DFT results

Formula	System	Theory	Remark	out-of-plane polarization at the film center normalized to the bulk value [%]
short-circuited W(110)/Hf0.5Zr0.5O2(001)/W(110) capacitor with a polar Pca2_1 film	film: ordered alloy of 8 cation planes, electrodes: bcc W strained to the film, interfaces: abrupt, single domain, P reference: cubic fluorite, added N at top interface: 1/2 per outermost cation, P direction: away from top interface	r2SCAN+rVV10	not checked against measurements	104